Crystal; Symmetry; Case; Functional; Remark; Result
PtTa2Te6; C2/m; -; r2SCAN+rVV10; -; average distance from Ta to its 7 nearest neighbors 2.837 Å
Sc8As3Se4; C2/m; -; BLYP; -; average DOS within approximately ±0.4 eV of the Fermi level 0.531 states/eV per atom
ordered Hf1.5Ti0.5N; Amm2; neutral hafnium vacancy (site 1 of 2), 24-atom cell, from the pure elements; LDA; doubtful: it includes the strain energy of another functional's geometry; defect formation enthalpy ΔHf 4.22 eV
In7GaSe7S; Pm; neutral indium vacancy (site 5 of 7), 32-atom cell, from the pure elements; HSE06+D3(BJ); doubtful: it includes the strain energy of another functional's geometry; defect formation enthalpy ΔHf 3.17 eV
Sn3CuO4; -; P substituting for O (next to 4 Sn) in a sheet, 1 in 16; HISS; -; average DOS within approximately ±0.4 eV of the Fermi level 0.228 states/eV per atom
Ru7Rh2Pt; P-6m2; ruthenium-site silver (site 3 of 4), 4.76% Ag; r²SCAN; -; "a 2.716 Å; unit-cell edge length c 21.66 Å; mean dopant–neighbour distance over the 12 closest atoms 2.715 Å; lattice volume change on a per-atom basis 0.680 %"
AgP2VS6; -; neutral sulfur vacancy (site 1 of 3) in a sheet, 20-atom cell; GGA-PBEsol; not the ground state; workfunction 5.35 eV
NaMn3O6; C2/m; (010) surface plane, 16.9 Å film; GGA-PBEsol; -; net magnetic moment μ 0.90 Bohr magnetons per atom